Compound & Space group & System & Functional & Remark & Result \\
\hline
Ca2PdAl3 & P63/mmc & (10-11) surface, ending in Ca over Ca and 2 Al & r2SCAN & - & work function 2.20 eV \\
Bi2GeSe4 (0001) surface & R-3m & Se termination above Bi & r²SCAN+rVV10 & - & cleavage energy 19.1 meV/Å^2; mean of the two principal surface stresses (tension positive) 0.1 N/m \\
LaScCu2Si2 & P-3m1 & (0001) surface, ending in La over Si & r2SCAN & - & work function 3.35 eV \\
ferroelectric LiO3Ta & R3c & fluorine at an interstitial site (F_i) & HSE06 & further charges may be stable & transition level ε(3+/+) measured from the VBM 1.47 eV; transition level ε(3+/+) measured down from the CBM 3.94 eV; transition level ε(+/-) measured from the VBM 2.44 eV; transition level ε(+/-) measured down from the CBM 2.96 eV \\
ScMn0.5Ag0.5Ge & P-62m & random solid solution & r2SCAN & - & mean abs. μ_spin in Sc spheres 0.09 μB; mean abs. μ_spin in Mn spheres 3.58 μB \\
InSbO4 & P21/c & interstitial In & r²SCAN with HSE06 band edges & further charges may be stable & transition level ε(3+/2+) measured from the VBM 2.53 eV; transition level ε(3+/2+) measured down from the CBM 0.21 eV; transition level ε(2+/+) measured from the VBM 2.64 eV; transition level ε(2+/+) measured down from the CBM 0.10 eV; transition level ε(+/0) measured from the VBM 2.71 eV; transition level ε(+/0) measured down from the CBM 0.02 eV \\
matlockite-type BaClF (001) surface & - & Cl termination above Ba, from the bulk band edges & r2SCAN & - & electron affinity χ 1.78 eV \\
GaAl3O6 & P-1 & interstitial Ga, in the growth that favours it most & r²SCAN with HSE06 band edges & further charges may be stable & energy of defect formation with the Fermi level at the gap centre 4.33 eV \\
V0.75Al0.25B2 & P6/mmm & random solid solution & r2SCAN & - & formation energy from the elements -0.57 eV per atom \\
Al3GaN4 & Pmn21 & nitrogen interstitial (N_i) & r²SCAN with HSE06 band edges & - & unpaired electron number in the q = +2 state 1; unpaired electron number in the q = +1 state 2; unpaired electron number in the q = 0 state 1; unpaired electron number in the q = -1 state 0.00 \\
In2Se4Sr (011) surface & Fddd & 4 Se termination above In, In and 2 Sr and, on the other side, 4 Se termination above In, In and Sr & r²SCAN+rVV10 & - & average surface formation energy 0.44 J/m^2; energy of occupied surface states above the valence band maximum 0.15 eV; directionally averaged mean tensile surface stress f 0.6 N/m \\
CoPSe (010) surface & Pbca & Se termination above CoP, from the bulk band edges & r2SCAN & - & electron affinity χ 4.72 eV \\
Ba5SrO6 & C2/m & interstitial O, in the growth that favours it most & r²SCAN with HSE06 band edges & further charges may be stable & energy of defect formation with the Fermi level at the gap centre 0.75 eV \\
Bi6O12Se (10-11) surface & R-3 & O termination above Se, from the bulk band edges & HSE06 & - & valence band maximum below the vacuum level 6.63 eV \\
CeIr2Si (103) surface & I41/amd & Ce termination above Ir, Ce and Si & r2SCAN & - & local moment on the cerium atoms nearest the surface 0.98 μB \\
GaP & - & zinc-nitrogen pair (ZnGa–NP) & HSE06 & - & binding energy Eb (isolated defects minus complex) for (N_P–Zn_Ga)′ formed from N_P× + Zn_Ga′ 0.20 eV \\